Calculated properties

Q: What does HSE06 on r2SCAN+rVV10 geometries give for vacancy-compensated Sr-doped Pca2₁ ZrO2, Sr on 6.25% of cation sites and vacancies on 3.12% of O sites ((111) film, 0% biaxial strain, Zr30Sr2O62 SQS cell, homogeneous polarization switching via the tetragonal phase) (remark: not checked against measurements; the tetragonal structure is distorted; the reversed state isn't stable)?
A: The barrier for reaching the tetragonal structure is 24.7 meV per formula unit.